Simulation summary

We ran r2SCAN on neutral H_i in B2PAs in P-4m2 (32-atom host supercell) and found that its calculated E_gap (HOMO-LUMO) is 0.168 eV.
When a neutral As vacancy (site 3 of 3) in Ga2AlAs3 in P-4m2 (24-atom cell) is calculated with vdW-DF2, the calculated E_gap (HOMO-LUMO) is 0.000 eV.
We ran PBE on neutral S_Te (site 2 of 3) in ordered Hg0.5Zn0.5S0.25Te0.75 in Pm (32-atom host supercell) and found that its calculated E_gap (HOMO-LUMO) is 0.000 eV.
When Sn substituting for In (site 1 of 2) in InGaAs2 in P3m1 (1 in 8) is calculated with r2SCAN, the calculated E_gap (HOMO-LUMO) is 0.000 eV.